Computed values

With hybrid DFT (HSE06), we obtain for F on O's site next to In on Hf's site in monoclinic HfO2 [P21/c] (charge +1, spin 1/2, on the O site with 3 Hf at a mean 2.08 Å, about C1 symmetry, nucleus: O with 3 Hf at 2.04 to 2.19 Å, 2.77 Å from the atom with the most spin) an a$_{iso}$(¹⁷O) of -8.30 MHz, an anisotropic part b of the ¹⁷O hyperfine interaction (A∥ = a$_{iso}$ + 2b) of -8.05 MHz, a local spin population from Voronoi analysis of 0.045 electrons, a s-orbital spin population in the atom's PAW sphere of 0.001 electrons and an integrated p spin density inside the atomic PAW sphere of 0.041 electrons.
With r2SCAN on HSE06 geometries, we obtain for vanadium replacing zirconium in monoclinic ZrO$_2$ [P2$_1$/c, No. 14] (charge +2, spin 1/2, about C1 symmetry, nucleus: O with 3 Zr at 2.15 to 2.22 Å and 1 O at 2.42 Å, with the most spin) (remark: a lower, rearranged state exists; in a test radical the isotropic part was over 25% off the all-electron value) an a$_{iso}$(¹⁷O) of -89.2 MHz and an anisotropic part b of the ¹⁷O hyperfine interaction (A∥ = a$_{iso}$ + 2b) of -109 MHz.
Calculations on the complex formed by silver replacing zinc and silicon replacing zinc (AgZn–SiZn) in wurtzite ZnO [P6$_3$mc, No. 186] (charge +2, spin 1/2, about C1 symmetry, nucleus: O with 3 Zn at 1.95 to 2.00 Å and 1 Ag at 2.13 Å, 2.13 Å from the atom with the most spin) with r2SCAN on HSE06 geometries (remark: in a test radical the isotropic part was over 25% off the all-electron value) yield an a$_{iso}$(¹⁷O) of -53.0 MHz and an anisotropic part b of the ¹⁷O hyperfine interaction (A∥ = a$_{iso}$ + 2b) of -35.5 MHz.
Calculations on the complex formed by iron replacing gallium and zinc replacing gallium (FeGa–ZnGa) in β-Ga$_2$O$_3$ (charge +2, spin 3, on the Ga site with 4 O at a mean 1.84 Å and the Ga site with 6 O at a mean 2.00 Å, about C1 symmetry, nucleus: O with 3 Ga at 1.86 to 2.02 Å, 6.53 Å from the atom with the most spin) with DD-PBE0 on HSE06 geometries (remark: the ground state is unsure) yield an a$_{iso}$(¹⁷O) of -8.52 MHz, an anisotropic part b of the ¹⁷O hyperfine interaction (A∥ = a$_{iso}$ + 2b) of -6.12 MHz, a ¹⁷O quadrupolar coupling constant C$_Q$ of 1.55 MHz and a local spin population from Voronoi analysis of 0.214 electrons.
With r2SCAN on HSE06 geometries, we obtain for the complex formed by scandium replacing hafnium and tantalum replacing hafnium (ScHf–TaHf) in HfZrO$_4$ [Pc, No. 7] (polar orthorhombic phase, Hf and Zr in alternate (001) planes, charge -1, spin 1/2, about C1 symmetry, nucleus: O with 1 Ta at 2.13 Å, 2 Zr at 2.15 to 2.24 Å and 1 Hf at 2.25 Å, 2.13 Å from the atom with the most spin) (remark: in a test radical the isotropic part was over 25% off the all-electron value) an a$_{iso}$(¹⁷O) of -2.50 MHz and an anisotropic part b of the ¹⁷O hyperfine interaction (A∥ = a$_{iso}$ + 2b) of -3.29 MHz.
Calculations on a vacancy of Al next to interstitial H in theta-Al2O3 [C2/m] (charge 0, spin 1, on the Al site with 4 O at a mean 1.77 Å, about C1 symmetry, nucleus: O with 2 Al at 1.90 Å, with the most spin) with DD-PBE0 on HSE06 geometries yield an a$_{iso}$(¹⁷O) of -26.0 MHz, an anisotropic part b of the ¹⁷O hyperfine interaction (A∥ = a$_{iso}$ + 2b) of -67.7 MHz, a ¹⁷O quadrupolar coupling constant C$_Q$ of -15.9 MHz and a local spin population from Voronoi analysis of 0.924 electrons.
Calculations on the complex formed by hafnium replacing silicon and sulfur replacing oxygen (HfSi–SO) in α-quartz SiO$_2$ (charge +3, spin 1/2, about C1 symmetry, nucleus: O with 2 Si at 1.62 to 1.63 Å, 2.78 Å from the atom with the most spin) with r2SCAN on HSE06 geometries (remark: in a test radical the isotropic part was over 25% off the all-electron value) yield an a$_{iso}$(¹⁷O) of -21.3 MHz and an anisotropic part b of the ¹⁷O hyperfine interaction (A∥ = a$_{iso}$ + 2b) of -6.86 MHz.
With hybrid DFT (HSE06), we obtain for Ga on Ge's site in rutile GeO2 [P42/mnm] (charge 0, spin 1/2, about Cs symmetry, nucleus: O with 2 Ge at 1.97 to 2.00 Å and 1 Ga at 2.06 Å, with the most spin) an a$_{iso}$(¹⁷O) of -54.9 MHz, an anisotropic part b of the ¹⁷O hyperfine interaction (A∥ = a$_{iso}$ + 2b) of -123 MHz, a ¹⁷O quadrupolar coupling constant C$_Q$ of -11.2 MHz, a quadrupole asymmetry parameter of 0.40, a local spin population from Voronoi analysis of 0.805 electrons and a s-orbital spin population in the atom's PAW sphere of 0.013 electrons.
With hybrid DFT (HSE06), we obtain for manganese replacing titanium (MnTi) in anatase TiO$_2$ [I4$_1$/amd, No. 141] (charge +1, spin 2, about Cs symmetry, nucleus: O with 1 Mn at 1.84 Å and 2 Ti at 1.95 to 1.99 Å, 1.84 Å from the atom with the most spin) (remark: a lower, rearranged state exists; a state with opposed spins is lower; the ground state is unsure) an a$_{iso}$(¹⁷O) of 1.94 MHz, an anisotropic part b of the ¹⁷O hyperfine interaction (A∥ = a$_{iso}$ + 2b) of 2.95 MHz, a ¹⁷O quadrupolar coupling constant C$_Q$ of -4.35 MHz, a quadrupole asymmetry parameter of 0.32, a local spin population from Voronoi analysis of 0.016 electrons and a s-orbital spin population in the atom's PAW sphere of -0.001 electrons.